Simulation summary

r²SCAN predicts that Rb₆Cr₇Te₁₀ [Amm2] has a net magnetic moment of 0.00 μB/atom. r2SCAN+U predicts that LiMoO₂ [I4₁/amd] has a net magnetic moment of 0.00 μB/atom.